First-principles data

crystal, space group, theory, elastic stiffness constant C46 [GPa]
monoclinic KBS4O14, "Cc, monoclinic", r2SCAN, 0.5